Computed values

rSCAN gives Ti2PtCuIn2 in P-6m2 a formation energy from the elements of -0.38 eV/atom. PBEsol gives BiTlF4 in R-3m, no. 166 a formation energy from the elements of -2.18 eV/atom. PBEsol gives CaSr3N2Br2 in R-3m, no. 166 a formation energy from the elements of -1.37 eV/atom. r2SCAN+rVV10 predicts that SrAu5 in F-43m has a formation energy from the elements of -0.45 eV/atom. PBEsol gives SnCaN2 in I-42d, no. 122 a formation energy from the elements of -0.51 eV/atom. PET-MAD-S 1.6 (machine-learned potential) predicts that PdRaF6 in R-3m, no. 166 has a formation energy from the elements of -2.73 eV/atom. MS-B86bl predicts that MgCd2ZnTe4 in I-4 has a formation energy from the elements of -0.56 eV/atom. PBEsol gives ordered Mg2Si0.5Ge0.5 in R-3m, no. 166 a formation energy from the elements of -0.22 eV/atom.